DFT results

Pca2₁ Hf0.75Zr0.25O2 with 6.25% Ti on the cation sites (zero pressure, single Hf23Zr7Ti2O64 SQS realization, lowest switching path found with all atoms free to move independently, 32 f.u.) was studied in HSE06 on r2SCAN+rVV10 geometries, where its theoretical bandgap (at the transition state) equals 4.8 eV.
Within r²SCAN, a Zn atom (bonded to 4 O; 2.98 Å from the defect) at an O vacancy holding two H (charge +2; as one H on metal and a hydroxyl; the missing O was bonded to 1 In, 1 Ga and 2 Zn; nearest metals Zn at 2.0 Å, Zn at 2.0 Å, In at 2.2 Å, Ga at 2.4 Å and Zn at 3.4 Å) in a-InGaZnO (In:Ga:Zn = 1:1:2) (remark: such values missed their lab check; a learned potential made the glass) is found to have a QCC C_Q for Zn-67 of -17.8 MHz and a quadrupole asymmetry parameter η of 0.47.
the third reaction intermediate for OH⁻-induced rupture of the Si-O bond in a Si(OSiH3)F2-OSiH3 cluster representing SiO2, in aqueous solution (6 further explicit waters, etchant at 1 mol/L, associative path; at this point: adduct) was studied in B3LYP-D4/C-PCM, where its Si–O distance to the leaving group equals 1.816 Å.
Within rev-vdW-DF2, an ordered monolayer of the silanetriol C7H10O3Si (O-H* + R-Si(OH)3 → O-Si(OH)2R* + H2O, R = benzyl) on (0001) face of α-quartz (SiO2) carrying 9.7 geminal silanol groups per square nanometre (grafting density 3.25 molecules/nm², 2 per simulation cell) (remark: this kind of calculation missed its lab check; the silanes aren't cross-linked) is found to have a molecular layer thickness, taken as the vertical distance from the uncoated surface's top atom to the layer's top atom, H not counted of 6.5 Å.